With r2SCAN meta-GGA, we obtain for ZrWCr (space group Imma) an average Bader volume per Zr atom of 14.6 Å3, an average Bader volume per W atom of 22.1 Å3 and an average Bader volume per Cr atom of 14.7 Å3.

With r2SCAN shifted to the HSE06 gap, we obtain for Cs2Li3GaS4 (space group Ibam) an index of refraction for a-polarized light (589 nm) of 2.04, a refractive index at 589 nm for light polarized along b of 2.05 and a refractive index n$_c$ at 589 nm of 2.03.

Calculations on tetragonal KCu$_2$InF$_8$ (space group I422, #97) with r2SCAN shifted to the HSE06 gap yield a n$_∞$ of 1.50, a high-frequency dielectric constant of 2.26, a RI at 589 nm of 1.51, a Δn(λ → ∞) of 0.021, a birefringence (λ = 589 nm) of 0.024 and an Abbe number of 69.

Calculations on orthorhombic CaPdAl (space group Pnma, #62) with r2SCAN meta-GGA yield a V/N of 20.3 A^3/atom.

Calculations on tetragonal BaAg$_2$Si$_2$ (space group I4/mmm, #139) with r2SCAN meta-GGA yield a nearest-neighbour spacing d(Si–Si) of 2.37 Å, a minimum Ag–Si interatomic distance of 2.69 Å and a minimum Ba–Si interatomic distance of 3.45 Å.

With r2SCAN+rVV10, we obtain for rhombohedral La$_2$PtP (space group R$\bar{3}$m, #166) a ρλ along the worst axis of 21.2 ×10⁻¹⁶ Ω m².

Calculations on cubic P$_2$SeO$_7$ (space group Pa$\bar{3}$, #205) with r2SCAN meta-GGA yield an incompressibility K of 74.6 GPa.

Calculations on trigonal AlSnAsO$_6$ (space group P$\bar{3}$1c, #163) with r2SCAN meta-GGA yield an abs(C$_Q$) for O of 7.16 MHz and a max. NQR freq. (O) of 1.90 MHz.

With r2SCAN shifted to the HSE06 gap, we obtain for monoclinic K$_3$MnSc$_2$S$_6$ (space group C2/m, #12) a n (λ = 589 nm, E at 13° to c) of 2.32, an index of refraction at 31° to the a-axis for a wavelength of 589 nm of 2.63 and a n (λ = 589 nm, E at 3° to b) of 3.03.

With r2SCAN meta-GGA, we obtain for triclinic Y$_4$B$_3$C$_4$ (space group P$\bar{1}$, #2) an elastic constant C$_{45}$ of -15.1 GPa, an elastic constant C$_{46}$ of -3.5 GPa and an elastic constant C$_{56}$ of 3.3 GPa.

With r2SCAN meta-GGA, we obtain for tetragonal La$_2$Pd$_4$ZnGa$_3$ (space group P$\bar{4}$m2, #115) a ρλ along the worst axis of 30.6 ×10⁻¹⁶ Ω m².

With r2SCAN meta-GGA, we obtain for tetragonal Ni$_5$ZnSe (space group P4/mmm, #123) a V/N of 12.0 A^3/atom.

With r2SCAN+U, we obtain for FeScTeO6 (space group P42nm) a zz component of the Te electric-field-gradient tensor in its principal axis system of 3.22 ×10²¹ V/m² and a Te-site field-gradient asymmetry parameter of 0.95.

Calculations on orthorhombic W$_2$MoCoB$_3$ (space group Cmcm, #63) with r2SCAN meta-GGA yield a ΔE$_f$ of -0.45 eV per atom.

Calculations on LaFeNi2 (space group P63/mmc) with r2SCAN meta-GGA yield an average Bader volume per La atom of 23.0 Å3, an average Bader volume per Fe atom of 16.1 Å3 and an average Bader volume per Ni atom of 16.2 Å3.

With r2SCAN+rVV10, we obtain for orthorhombic RbDyZnTe$_3$ (space group Cmcm, #63) a ratio of bulk modulus to shear modulus of 1.74, a longitudinal wave speed c$_L$ of 2.70 km/s, a v$_t$ of 1.54 km/s, an average acoustic velocity of 1.71 km/s, a Debye temp. of 158 K and a minimum lattice thermal conductivity of 0.31 W/(m·K).